Calculated properties

amorphous In-Ga-Zn-O (In:Ga:Zn = 5:1:6), O atom (bonded to 3 In and 1 Zn; to 3 In without the defect; 2.76 Å from the defect) at an O vacancy holding one H (charge -1; as H on metal; the missing O was bonded to 4 In; nearest metals In at 1.5 Å, In at 2.1 Å, In at 2.2 Å, In at 2.5 Å and Zn at 3.7 Å) by DFT-r2SCAN (remark: not checked against measurements; a learned potential made the glass; it may ionize in a larger cell; metals trap two of the electrons, and in HSE06 such forms are almost never as stable as charge +1; without the cell's charged background, about 0.2 eV higher per unit of positive charge; with the core hole its sign may differ) -> initial-state O 1s binding-energy shift (relative to its element's mean in the defect-free film) -0.70 eV, initial-state O 1s binding-energy shift (relative to the same atom without the defect) -0.33 eV
amorphous In-Zn-O with In:Zn = 1:2, O atom (bonded to 4 Zn; 3.76 Å from the defect) at an O vacancy holding two H (charge +2; as one H on metal and a hydroxyl; the missing O was bonded to 1 In and 3 Zn; nearest metals Zn at 1.7 Å, In at 1.9 Å, Zn at 2.2 Å, Zn at 2.7 Å and In at 3.3 Å) by DFT-r2SCAN (remark: not checked against measurements; a learned potential made the glass; without the cell's charged background, about 0.2 eV higher per unit of positive charge; with the core hole its sign may differ) -> initial-state O 1s binding-energy shift (relative to its element's mean in the defect-free film) -0.24 eV, initial-state O 1s binding-energy shift (relative to the same atom without the defect) 0.02 eV
amorphous In-Ga-Zn-O (In:Ga:Zn = 3:1:2), O atom (bonded to 2 In, 1 Ga and 1 Zn; 3.56 Å from the defect) at an O vacancy (charge +2; the missing O was bonded to 4 In; nearest metals In at 2.3 Å, In at 2.4 Å, In at 2.5 Å, In at 2.6 Å and Ga at 3.5 Å) by DFT-r2SCAN (remark: not checked against measurements; a learned potential made the glass; without the cell's charged background, about 0.2 eV higher per unit of positive charge; with the core hole its sign may differ) -> initial-state O 1s binding-energy shift (relative to its element's mean in the defect-free film) 0.45 eV, initial-state O 1s binding-energy shift (relative to the same atom without the defect) 0.17 eV
amorphous In-Ga oxide (In:Ga = 1:2), O atom (bonded to 1 In and 2 Ga; 3.53 Å from the defect) at an O vacancy holding one H (charge +1; as H on metal; the missing O was bonded to 1 In and 2 Ga; nearest metals Ga at 1.8 Å, Ga at 1.9 Å, In at 2.1 Å, Ga at 3.0 Å and Ga at 3.3 Å) by DFT-r2SCAN (remark: not checked against measurements; a learned potential made the glass; without the cell's charged background, about 0.2 eV higher per unit of positive charge; with the core hole its sign may differ) -> initial-state O 1s binding-energy shift (relative to its element's mean in the defect-free film) 0.43 eV, initial-state O 1s binding-energy shift (relative to the same atom without the defect) 0.11 eV
amorphous Ga-Zn-O with Ga:Zn = 1:2, O atom (bonded to 1 Ga and 2 Zn; 3.33 Å from the defect) at an O vacancy (charge +2; the missing O was bonded to 3 Zn; nearest metals Zn at 2.1 Å, Zn at 2.7 Å, Zn at 2.7 Å, Ga at 3.2 Å and Zn at 3.3 Å) by DFT-r2SCAN (remark: not checked against measurements; a learned potential made the glass; includes a lasting rearrangement of the glass; without the cell's charged background, about 0.2 eV higher per unit of positive charge; with the core hole its sign may differ) -> initial-state O 1s binding-energy shift (relative to its element's mean in the defect-free film) -0.18 eV, initial-state O 1s binding-energy shift (relative to the same atom without the defect) 0.13 eV
amorphous Ga-Zn-O with Ga:Zn = 2:1, O atom (bonded to 1 Ga and 2 Zn; 3.78 Å from the defect) at interstitial H (charge +1; as a hydroxyl; nearest metals Zn at 2.4 Å, Ga at 2.5 Å, Ga at 2.8 Å, Ga at 2.8 Å and Ga at 2.9 Å) by DFT-r2SCAN (remark: not checked against measurements; a learned potential made the glass; includes a lasting rearrangement of the glass; without the cell's charged background, about 0.2 eV higher per unit of positive charge; with the core hole its sign may differ) -> initial-state O 1s binding-energy shift (relative to its element's mean in the defect-free film) -0.82 eV, initial-state O 1s binding-energy shift (relative to the same atom without the defect) 0.06 eV
amorphous In-Ga-O with In:Ga = 1:1, O atom (bonded to 2 In and 1 Ga; 3.30 Å from the defect) at an O vacancy with one H 2.1 Å away (charge -1; as H on metal; the missing O was bonded to 3 Ga; the metals nearest to the vacant site are Ga at 1.7 Å, In at 1.7 Å, Ga at 2.7 Å, Ga at 3.3 Å and Ga at 3.4 Å) by DFT-r2SCAN (remark: not checked against measurements; a learned potential made the glass; metals trap two of the electrons, and in HSE06 such forms are almost never as stable as charge +1; includes a lasting rearrangement of the glass; without the cell's charged background, about 0.2 eV higher per unit of positive charge; with the core hole its sign may differ) -> initial-state O 1s binding-energy shift (relative to its element's mean in the defect-free film) -0.11 eV, initial-state O 1s binding-energy shift (relative to the same atom without the defect) 0.07 eV
amorphous In-Ga-Zn-O (In:Ga:Zn = 1:3:6), O atom (bonded to 1 Ga and 3 Zn; 3.42 Å from the defect) at an O vacancy (charge +2; the missing O was bonded to 1 Ga and 2 Zn; nearest metals Zn at 2.3 Å, Zn at 2.4 Å, Ga at 2.5 Å, Zn at 2.9 Å and Ga at 3.0 Å) by DFT-r2SCAN (remark: not checked against measurements; a learned potential made the glass; without the cell's charged background, about 0.2 eV higher per unit of positive charge; with the core hole its sign may differ) -> initial-state O 1s binding-energy shift (relative to its element's mean in the defect-free film) 0.73 eV, initial-state O 1s binding-energy shift (relative to the same atom without the defect) 0.22 eV
amorphous Ga-Zn oxide (Ga:Zn = 5:1), O atom (bonded to 2 Ga and 1 Zn; 2.98 Å from the defect) at interstitial H (charge -1; as a hydroxyl; nearest metals Ga at 2.3 Å, Ga at 2.3 Å, Zn at 3.0 Å, Ga at 3.0 Å and Ga at 3.1 Å) by DFT-r2SCAN (remark: not checked against measurements; a learned potential made the glass; the structure isn't a minimum in HSE06; metals trap two of the electrons; without the cell's charged background, about 0.2 eV higher per unit of positive charge; with the core hole its sign may differ) -> initial-state O 1s binding-energy shift (relative to its element's mean in the defect-free film) -0.19 eV, initial-state O 1s binding-energy shift (relative to the same atom without the defect) -0.06 eV
amorphous In-Zn-O with In:Zn = 2:1, O atom (bonded to 2 In and 2 Zn; 2.83 Å from the defect) at an O vacancy with one H 3.8 Å away (charge -1; as H on metal; the missing O was bonded to 3 In and 1 Zn; the metals nearest to the vacant site are Zn at 1.8 Å, In at 1.8 Å, In at 2.2 Å, Zn at 2.9 Å and In at 3.2 Å) by DFT-r2SCAN (remark: not checked against measurements; a learned potential made the glass; it may ionize in a larger cell; metals trap two of the electrons, and in HSE06 such forms are almost never as stable as charge +1; without the cell's charged background, about 0.2 eV higher per unit of positive charge; with the core hole its sign may differ) -> initial-state O 1s binding-energy shift (relative to its element's mean in the defect-free film) 0.51 eV, initial-state O 1s binding-energy shift (relative to the same atom without the defect) 0.18 eV
amorphous In-Ga-Zn-O (In:Ga:Zn = 2:3:1), O atom (bonded to 1 In, 1 Ga and 2 Zn; 3.05 Å from the defect) at interstitial H (charge -1; as H on metal; nearest metals Ga at 1.6 Å, In at 1.9 Å, Ga at 2.9 Å, In at 3.3 Å and Ga at 3.4 Å) by DFT-r2SCAN (remark: not checked against measurements; a learned potential made the glass; usually not the lowest form at this charge; includes a lasting rearrangement of the glass; without the cell's charged background, about 0.2 eV higher per unit of positive charge; with the core hole its sign may differ) -> initial-state O 1s binding-energy shift (relative to its element's mean in the defect-free film) 0.82 eV, initial-state O 1s binding-energy shift (relative to the same atom without the defect) 0.30 eV
amorphous In-Zn oxide (In:Zn = 5:1), O atom (bonded to 3 In and 1 Zn; 2.75 Å from the defect) at an O vacancy (charge +2; the missing O was bonded to 2 In and 1 Zn; nearest metals Zn at 2.3 Å, In at 2.3 Å, In at 2.5 Å, Zn at 3.0 Å and Zn at 3.1 Å) by DFT-r2SCAN (remark: not checked against measurements; a learned potential made the glass; without the cell's charged background, about 0.2 eV higher per unit of positive charge; with the core hole its sign may differ) -> initial-state O 1s binding-energy shift (relative to its element's mean in the defect-free film) 0.24 eV, initial-state O 1s binding-energy shift (relative to the same atom without the defect) 0.34 eV